Simulation summary

Task: estimate the r2SCAN+rVV10 result for a Cl atom (no bond to the surface; accepting 5 H bonds from N) of reacted HCl (split into Cl (with no bond to the surface) and H (on N)) on β-Si₃N₄(0001) termination carrying 6.0 NH₂ + 6.0 NH per nm² (adsorbate coverage of 0.67 per nm²) (remark: other products may be lower).
Answer: minimum H···A hydrogen-bond distance with this atom as acceptor A and N as donor 1.93 angstrom and z coordinate relative to the highest non-hydrogen atom of the slab without adsorbate 1.2 angstrom

Q: What does r2SCAN+rVV10 give for an F atom (no bond to the surface; accepting 3 H bonds from N) of reacted HF (split into F (with no bond to the surface) and H (on N)) on AlN(101̄0) with coadsorbed NH₂ and H, one on each first-layer Al and N atom, respectively (adsorbate coverage of 1.08 per nm²) (remark: other products may be lower)?
A: The minimum H···A hydrogen-bond distance with this atom as acceptor A and N as donor is 1.46 angstrom and the z coordinate relative to the highest non-hydrogen atom of the slab without adsorbate is 0.5 angstrom.